Calculated properties

r2SCAN+rVV10 run on Ge(111) [Fd-3m]/HfO2(111) [Fm-3m] stack finished: W_sep = 0.927 J/m², shortest interfacial contact distance = 1.87 Å, interfacial dipole shift = 0.0177 eV
r²SCAN run on tetragonal Ni4SiZn2 (P4/mmm, No. 123) finished: enthalpy of formation = -0.28 eV atom⁻¹
HSE06 with spin–orbit coupling run on Al0.625Ga0.375N/AlN on In0.0625Al0.9375N(10−10) (remark: this method failed a lab check: barrier for holes) finished: valence band lineup (Al0.625Ga0.375N measured from AlN) = 0.363 eV
r²SCAN run on corundum-type In2O3 finished: bulk modulus B_0 = 176 GPa; vs experiment: bulk modulus 215.1 GPa (hexagonal)
r2SCAN+rVV10 run on Zr(0001) [P63/mmc]/AlGaN2(100) [Pmc21] [wurtzite (11-20)] stack, coincidence cell 4 finished: shortest interfacial contact distance = 2.17 Å, interfacial dipole shift = 0.134 eV
r²SCAN run on CoSi on an InAs(110) substrate finished: γ_int = 1.82 J/m²
r2SCAN+rVV10 with HSE06 band edges run on Fm-3m SrF2(110) on P63/mmc InGaO3(11-20) finished: valence band lineup (SrF2 measured from InGaO3) = -2.15 eV, conduction band lineup (SrF2 measured from InGaO3) = 3.63 eV
r2SCAN+rVV10 run on P6/mmm YCu5(0001) on P-3m1 Mg3Sb2(01-11), fit 2 (remark: this method failed a lab check: work of separation) finished: W_sep = 1.99 J/m²
r2SCAN+rVV10 with HSE06 band edges run on TaN(10-10) [P-6m2]/AlAs(110) [F-43m] interface (remark: this method failed a lab check: a barrier's change between two metals on one substrate) finished: Φ_Bn = 0.931 eV, Φ_Bp = 1.05 eV
r2SCAN+rVV10 run on interface between W(110) and BeAl2O4(100) (remark: this method failed a lab check: a work of adhesion's change between two substrates) finished: W_sep = 1.87 J/m², metal–substrate work of adhesion W_a (not exceeding 2σ_metal) = 1.87 J/m², θ_c = 121 degrees
r2SCAN+rVV10 run on HfN(100) [Fm-3m]/Nb(110) [Im-3m] stack finished: W_sep = 2.88 J/m², shortest interfacial contact distance = 2.21 Å, contact potential difference Φ(HfN) − Φ(Nb) = -2.48 eV
r2SCAN+rVV10 with HSE06 band edges run on LiF(100) [Fm-3m]/HfSiO4(100) [I41/amd] heterointerface finished: valence band lineup (LiF measured from HfSiO4) = -2.42 eV, conduction band lineup (LiF measured from HfSiO4) = 2.14 eV
r2SCAN+rVV10 run on YMg(100) [Pm-3m]/GaN(11-20) [P63mc] stack finished: shortest interfacial contact distance = 2.15 Å, interfacial dipole shift = -1.63 eV
r²SCAN run on tetragonal CuNa3O12Ta4(101) slab (P-4m2, No. 115) finished: specific surface energy = 1.32 J/m²
r2SCAN+rVV10 with HSE06 band edges run on P42/mnm MgF2(110) on C2/m Sc2Si2O7(010) finished: valence band lineup (MgF2 measured from Sc2Si2O7) = -2.64 eV, conduction band lineup (MgF2 measured from Sc2Si2O7) = 0.604 eV
r2SCAN+rVV10 with HSE06 band edges run on interface between Re(0001) and CaTiO3(100) finished: Φ_Bn = 0.302 eV
r²SCAN run on Hf2SnO6 (P42/mnm) finished: density ρ = 8.48 g/cm³, energy relative to competing phases = 48 meV per atom, cohesive energy per atom = 6.78 eV atom⁻¹
HSE run on tetragonal LiN2Pa (I41/amd, No. 141) finished: calculated minimum vertical gap between the valence and conduction bands = 2.94 eV
HSE06 with spin–orbit coupling run on In0.3125Ga0.6875As0.3125Sb0.6875/In0.125Al0.875As0.1875Sb0.8125 heterostructure on GaSb(001) finished: valence band lineup (In0.3125Ga0.6875As0.3125Sb0.6875 measured from In0.125Al0.875As0.1875Sb0.8125) = 0.366 eV, calculated band gap E_g of In0.125Al0.875As0.1875Sb0.8125 = 1.49 eV
r2SCAN+rVV10 with HSE06 band edges run on AlF3(0001) [R-3c]/MoS2(0001) [P63/mmc] heterointerface finished: valence band lineup (AlF3 measured from MoS2) = -8.82 eV, conduction band lineup (AlF3 measured from MoS2) = 0.481 eV
r2SCAN+rVV10 run on PdCoO2(01-12) [R-3m]/ZnS(110) [F-43m] stack, coincidence cell 3 (remark: this method failed a lab check: work of separation) finished: W_sep = 0.684 J/m²
r2SCAN+rVV10 with HSE06 band edges run on monolayer HfSe2 on TaN(100) (remark: this method failed a lab check: a barrier's change between two contacts, against spectra) finished: Φ_Bn = 0.180 eV, Φ_Bp = 0.956 eV
r2SCAN+rVV10 with HSE06 band edges run on AgBr(111) [Fm-3m]/La2O2S(0001) [P-3m1] heterointerface finished: valence band lineup (AgBr measured from La2O2S) = 0.0619 eV, conduction band lineup (AgBr measured from La2O2S) = -2.08 eV
r2SCAN+rVV10 with HSE06 band edges run on R-3m Sb(0001) on Fm-3m HgF2(111) (remark: this method failed a lab check: a barrier's change between two metals on one substrate) finished: Φ_Bn = -0.280 eV, Φ_Bp = 2.76 eV
r2SCAN+rVV10 run on monoclinic Ca4Ge3Si (Pm, No. 6), partner: GaN(10-10) finished: adhesion energy per unit area on GaN(10−10) at the r²SCAN+rVV10 level = 2.13 J/m², ratio of work of adhesion to work of cohesion for the interface with GaN(10−10) (DFT, r2SCAN+rVV10) = 1.32
r²SCAN run on tetragonal O2Pa2Sn (I4/mmm, No. 139) finished: shear modulus of elasticity = 50 GPa, elastic modulus = 132 GPa
r2SCAN+rVV10 with HSE06 band edges run on TiW(100) [Fd-3m] [bcc (100)]/Ag2BaSnS4(001) [I222] interface (remark: this method failed a lab check: a barrier's change between two metals on one substrate) finished: Φ_Bn = 1.14 eV, Φ_Bp = 0.184 eV
r2SCAN+rVV10 with HSE06 band edges run on 1L-HfS2 on a Pb(111) electrode (remark: this method failed a lab check: a barrier's change between two contacts, against spectra) finished: Φ_Bn = 0.250 eV, Φ_Bp = 1.80 eV
r2SCAN+rVV10 with HSE06 band edges run on CoGa(111) [Pm-3m]/Al2O3(0001) [R-3c] interface (remark: this method failed a lab check: a barrier's change between two metals on one substrate) finished: Φ_Bn = 4.73 eV, Φ_Bp = 3.46 eV
r2SCAN+rVV10 run on NbSb2(20-1) [C2/m]/ZnS(110) [F-43m] stack (remark: this method failed a lab check: work of separation) finished: W_sep = 0.484 J/m²
r2SCAN+rVV10 run on BeO(10-10) [P63mc]/NaRhO2(10-14) [R-3m] stack, coincidence cell 3 finished: W_sep = 1.02 J/m², shortest interfacial contact distance = 1.66 Å, interfacial dipole shift = 0.636 eV
r2SCAN+rVV10 with HSE06 band edges run on YB12(110) [Fm-3m]/GaP(110) [F-43m] interface (remark: this method failed a lab check: a barrier's change between two metals on one substrate) finished: Φ_Bn = 0.771 eV, Φ_Bp = 1.44 eV